| Formula | Case | Theory | Remark | Result |
|---|---|---|---|---|
| amorphous mixed oxide of indium, gallium and zinc in the atomic proportions 1:1:2 | Zn atom (bonded to 4 O; 2.44 Å from the defect) at interstitial H (charge +1; as a hydroxyl; nearest metals Zn at 2.4 Å, Zn at 2.6 Å, Ga at 2.6 Å, In at 2.8 Å and Ga at 2.8 Å) | r²SCAN | such values missed their lab check; a learned potential made the glass | ⁶⁷Zn quadrupole coupling constant (C_Q) 17.9 MHz; EFG tensor asymmetry 0.84 |
| indium zinc oxide (amorphous, 1 In per 2 Zn) | Zn atom (bonded to 4 O at 1.90 to 2.05 Å), quenched, defect-free, sample ID 5 | r²SCAN with semicore states | such values missed their lab check; a learned potential made the glass | ⁶⁷Zn quadrupole coupling constant (C_Q) 27.1 MHz |
| amorphous Ga-Zn oxide (Ga:Zn = 1:1) | Zn atom (bonded to 4 O; 3.18 Å from the defect) at interstitial H (charge +1; as a hydroxyl; nearest metals Ga at 2.4 Å, Zn at 2.6 Å, Zn at 2.9 Å, Ga at 3.2 Å and Zn at 3.2 Å) | HSE06 on r²SCAN geometries | such values missed their lab check; a learned potential made the glass; includes a lasting rearrangement of the glass | ⁶⁷Zn quadrupole coupling constant (C_Q) 41.4 MHz |
| gallium zinc oxide (amorphous, 1 Ga per 5 Zn) | Zn atom (bonded to 4 O; 2.76 Å from the defect) at an O vacancy (charge +2; the missing O was bonded to 4 Zn; nearest metals Zn at 2.1 Å, Zn at 2.6 Å, Zn at 2.7 Å, Zn at 2.8 Å and Zn at 3.4 Å) | r²SCAN | such values missed their lab check; a learned potential made the glass | ⁶⁷Zn quadrupole coupling constant (C_Q) 40.8 MHz; EFG tensor asymmetry 0.47 |
| amorphous Ga-Zn oxide (Ga:Zn = 1:2) | Zn atom (bonded to 4 O; 2.16 Å from the defect) at interstitial H (charge -1; as a hydroxyl; nearest metals Zn at 2.2 Å, Zn at 2.4 Å, Zn at 2.4 Å, Zn at 2.4 Å and Zn at 2.7 Å) | HSE06 on r²SCAN geometries | such values missed their lab check; a learned potential made the glass; metals trap two of the electrons, and in HSE06 such forms are almost never as stable as charge +1; includes a lasting rearrangement of the glass | ⁶⁷Zn quadrupole coupling constant (C_Q) -13.5 MHz |
| amorphous mixed oxide of indium, gallium and zinc in the atomic proportions 1:3:2 | Zn atom (bonded to 5 O; 3.57 Å from the defect) at interstitial H (charge -1; as H on metal; nearest metals Zn at 1.6 Å, Ga at 1.9 Å, Ga at 2.7 Å, Zn at 2.7 Å and Zn at 3.6 Å) | HSE06 on r²SCAN geometries | such values missed their lab check; a learned potential made the glass; usually not the lowest form at this charge | ⁶⁷Zn quadrupole coupling constant (C_Q) -11.1 MHz |
| indium zinc oxide (amorphous, 1 In per 5 Zn) | Zn atom (bonded to 3 O; to 4 O without the defect; 1.67 Å from the defect) at an O vacancy (charge 0; the missing O was bonded to 4 Zn; nearest metals Zn at 1.7 Å, Zn at 1.7 Å, Zn at 1.8 Å, Zn at 2.4 Å and Zn at 3.2 Å) | LAK on r²SCAN geometries | such values missed their lab check; a learned potential made the glass | ⁶⁷Zn quadrupole coupling constant (C_Q) 13.9 MHz |
| amorphous In-Ga-Zn oxide (In:Ga:Zn = 4:1:1) | Zn atom (bonded to 4 O; 4.00 Å from the defect) at an O vacancy (charge 0; the missing O was bonded to 4 In; nearest metals In at 1.8 Å, In at 2.1 Å, In at 2.2 Å, In at 2.8 Å and In at 3.5 Å) | r²SCAN | such values missed their lab check; a learned potential made the glass; includes a lasting rearrangement of the glass | ⁶⁷Zn quadrupole coupling constant (C_Q) -21.8 MHz; EFG tensor asymmetry 0.89 |
| amorphous mixed oxide of indium, gallium and zinc in the atomic proportions 1:3:6 | Zn atom (neighbours O at 1.88, 1.90 and 1.93 Å; nearest metal Zn at 2.84 Å; 2.27 Å from the defect) at an O vacancy (charge +2; the missing O was bonded to 1 Ga and 2 Zn; nearest metals Zn at 2.3 Å, Zn at 2.4 Å, Zn at 2.9 Å, Ga at 3.0 Å and Ga at 3.1 Å) | LAK on r²SCAN geometries | such values missed their lab check; a learned potential made the glass; includes a lasting rearrangement of the glass | ⁶⁷Zn quadrupole coupling constant (C_Q) 48.1 MHz; EFG tensor asymmetry 0.36 |
| indium zinc oxide (amorphous, 1 In per 3 Zn) | Zn atom (bonded to 4 O; 3.49 Å from the defect) at an O vacancy (charge +2; the missing O was bonded to 1 In and 3 Zn; nearest metals Zn at 2.2 Å, Zn at 2.2 Å, In at 2.6 Å, Zn at 2.6 Å and Zn at 3.5 Å) | r²SCAN | such values missed their lab check; a learned potential made the glass; the sign means little, as η is near 1 | ⁶⁷Zn quadrupole coupling constant (C_Q) -22.4 MHz; EFG tensor asymmetry 0.93 |
| InGaZnO4 quenched into the amorphous state at 3 K ps⁻¹ | Zn atom (bonded to 5 O at 1.91 to 2.43 Å), quenched, defect-free, sample ID 6 | LAK on r²SCAN geometries | such values missed their lab check; a learned potential made the glass | ⁶⁷Zn quadrupole coupling constant (C_Q) -33.4 MHz |
| amorphous mixed oxide of indium, gallium and zinc in the atomic proportions 2:1:3 | Zn atom (bonded to 4 O; 3.58 Å from the defect) at an O vacancy holding one H (charge +1; as H on metal; the missing O was bonded to 2 In and 2 Zn; nearest metals Zn at 1.8 Å, In at 2.0 Å, In at 2.5 Å, Zn at 2.7 Å and In at 3.5 Å) | HSE06 on r²SCAN geometries | such values missed their lab check; a learned potential made the glass | ⁶⁷Zn quadrupole coupling constant (C_Q) 21.0 MHz |
| indium zinc oxide (amorphous, 2 In per 1 Zn) | Zn atom (bonded to 5 O at 1.98 to 2.40 Å), quenched, defect-free, sample ID 4 | r²SCAN with semicore states | such values missed their lab check; a learned potential made the glass | ⁶⁷Zn quadrupole coupling constant (C_Q) -18.0 MHz |
| amorphous mixed oxide of indium, gallium and zinc in the atomic proportions 2:1:2 | Zn atom (bonded to 4 O; 3.85 Å from the defect) at interstitial H (charge -1; as a hydroxyl; nearest metals In at 2.6 Å, In at 2.6 Å, Zn at 2.8 Å, In at 2.9 Å and Zn at 3.1 Å) | HSE06 on r²SCAN geometries | such values missed their lab check; a learned potential made the glass; it may ionize in a larger cell; metals trap two of the electrons, and in HSE06 such forms are almost never as stable as charge +1 | ⁶⁷Zn quadrupole coupling constant (C_Q) -25.1 MHz |
| amorphous mixed oxide of indium, gallium and zinc in the atomic proportions 1:1:4 | Zn atom (neighbours O at 1.97, 2.04, 2.06 and 2.37 Å; H at 1.78 Å; nearest metal Zn at 2.98 Å; 1.78 Å from the defect) at an O vacancy holding two H (charge +2; as one H on metal and a hydroxyl; the missing O was bonded to 2 In and 2 Zn; nearest metals In at 1.9 Å, Zn at 2.1 Å, Zn at 2.2 Å, Ga at 3.1 Å and In at 3.2 Å) | r²SCAN | such values missed their lab check; a learned potential made the glass | ⁶⁷Zn quadrupole coupling constant (C_Q) 8.0 MHz; EFG tensor asymmetry 0.78 |
| amorphous mixed oxide of indium, gallium and zinc in the atomic proportions 5:1:6 | Zn atom (bonded to 4 O at 1.96 to 2.03 Å), quenched, defect-free, sample ID 5 | r²SCAN with semicore states | such values missed their lab check; a learned potential made the glass | ⁶⁷Zn quadrupole coupling constant (C_Q) 16.6 MHz |